DFT results

Compound	Space group	System	Theory	Remark	Average electron effective mass [mₑ]
Mo$_{4}$Se$_{3}$S$_{5}$	Cm	-3.6% biaxial strain parallel to (100), zero out-of-plane strain	GFN1-xTB (tight binding)	doubtful: it relaxed to a cell whose proportions differ from the given one's by over 8%	0.83
GeSi5N8	I-4	-	PBEsol	-	0.64
Al$_{2}$PAs	R3m	-	PBE+D3	-	0.34
Ge$_{2}$Si$_{3}$	R3m	+2% isotropic strain within the (0001) plane	PBEsol	doubtful: the gap is so narrow that the bands may be inverted	0.32
Ga$_{3}$AlN$_{4}$	R$\bar{3}$m	-0.75% isotropic strain within the (0001) plane	rVV10	-	0.26
BaPbTi$_{2}$O$_{6}$	Pmm2	-	PBE	doubtful	0.67
MgNb$_{2}$O$_{6}$	Cmmm	-	PBEsol	doubtful	0.98
Si$_{3}$TiO$_{8}$	Cmmm	-	r²SCAN	-	0.70